Simulation summary

Compound & Symmetry & System & Method & First-shell S bond distance (max.) [Å] & Dilatation ΔV/V [%] \\
\hline
C7H9NO6S & P-1 & at 1.5 GPa & r2SCAN+D3(BJ) & 1.569 & -6.110 \\